Q: What does DFT (PBEsol) give for the (100) MnRbSb surface (P4/nmm, no. 129) (9.2 Å thick film) (remark: not the ground state)?
A: The surface energy σ is 0.41 J/m2.

Q: What does DFT (r2SCAN) give for the (110) B2 RuSc surface (Pm-3m, no. 221) (9.1 Å thick film)?
A: The electron work function is 3.97 eV.

Q: What does DFT (PBEsol) give for the (100) Nb3TaN4 surface (Imm2, no. 44) (5.9 Å thick film)?
A: The electron work function is 3.94 eV.

Task: estimate the DFT (r2SCAN) result for the (100) surface of Nb4CN2 (I4/mmm) (4.4 Å film).
Answer: density of states within about 0.2 eV of the Fermi energy 0.589 states/eV per atom

Q: What does DFT (PBE) give for InScYN3 (P3m1, no. 156) (remark: doubtful: it includes the strain energy of another functional's geometry)?
A: The ΔH_f is -1.26 eV atom⁻¹.

Q: What does DFT (r2SCAN) give for the (001) surface of Zr (Fm-3m) (8.9 Å film)?
A: The electron work function is 3.96 eV.
Experimentally, Zr (P63/mmc) has a work function of 4 eV (approximate mid-value of reported values).

Task: estimate the DFT-LDA result for the (001) VZrP surface (Pnma, no. 62) (15.6 Å thick film).
Answer: density of states within about 0.2 eV of the Fermi energy 0.671 states/eV per atom

Q: What does AM05 give for the (0001) Zn3Sc surface (P6_3/mmc, no. 194) (6.6 Å thick film) (remark: doubtful: it includes the strain energy of another functional's geometry)?
A: The surface energy σ is 1.55 J/m2.